## Al₆InP₄As₃ (R3m), S_P defect (site 3 of 4), 1 in 12
PBEsol+D3 results
remark: doubtful: it includes the strain energy of another functional's geometry
substitution energy: 0.00 eV

## Fe3Al (Fm-3m), Re substituting for Fe (next to 8 Fe), 1 in 24
MACE-MPA-0 (machine-learned potential) results
substitution energy: 0.28 eV

## VCa₂O₃ (Immm), Cl_O defect (site 1 of 2), 1 in 24
AM05 results
net spin magnetization integrated over the cell: 1 μ_B
largest local magnetic moment (spin contribution): 2.862 μ_B

## Al₄NiPtRu₂ (R3̄m)
HSE06 results
mean density of states in a window of roughly ±0.4 eV centred on EF: 0.262 states/eV per atom

## Sn₃Sr₄Si (Pmm2)
MACE-MPA-0 (machine-learned potential) results
V/N: 33.1 Å^3/atom

## TaCa₆O₈ (Fm3̄m), Sb_Ca defect, 16.7% Sb
BEEF-vdW results
mean density of states in a window of roughly ±0.4 eV centred on EF: 0.004 states/eV per atom

## ZnTe (P6422), Bi substituting for Zn, 1 in 12
HSE06 results
calculated largest eigenvalue gap in the neighborhood of the Fermi level: 1.160 eV
calculated electronic gap between occupied and empty levels: 0.000 eV
observed: undoped ZnTe (cubic, F-43m): band gap 2.2 eV (298 K)

## BiAuSr (P6₃/mmc), neutral V_Sr defect, 24-atom cell
r2SCAN results
average outward displacement of the defect's nearest neighbors: -0.009 Å
maximum atomic displacement in the host lattice: 0.254 Å

## SnNiPdTi (F4̄3m), neutral V_Pd defect, 32-atom cell
HISS results
mean density of states in a window of roughly ±0.4 eV centred on EF: 0.390 states/eV per atom

## α-tungsten trioxide (P4/ncc), Ni_W defect, 25% Ni
LDA results
net spin magnetization integrated over the cell: 2.067 μ_B
largest local magnetic moment (spin contribution): 0.590 μ_B

## LaBa₅O₆ (C2/m), neutral V_Ba defect (site 3 of 3), 36-atom cell
r2SCAN results
average outward displacement of the defect's nearest neighbors: 0.252 Å
maximum atomic displacement in the host lattice: 0.292 Å

## Sn₃Pd₃Mg₂ (P6₃/mcm), Li_Mg defect, 1 in 8
PBEsol results
mean density of states in a window of roughly ±0.4 eV centred on EF: 0.341 states/eV per atom

## MgZnNa4Si2Se8 (Amm2)
SevenNet-l3i5+D3(BJ) (machine-learned potential) results
V/N: 26.3 Å^3/atom

## Al2B4N5As (R3), Zn substituting for Al (site 2 of 2), 1 in 8
r2SCAN+D3(BJ) results
remark: doubtful: it includes the strain energy of another functional's geometry
substitution energy: 3.49 eV

## InAuMg₂ (P4/mmm)
r2SCAN results
lattice parameter a: 3.275 Å
c-axis lattice parameter: 7.514 Å

## Sc4BBrCl4 (C2/m), neutral Sc vacancy (next to 1 B and 5 Cl), 30-atom cell, from the pure elements
r2SCAN+SOC results
remark: doubtful: it includes the strain energy of another functional's geometry
E_f: 1.73 eV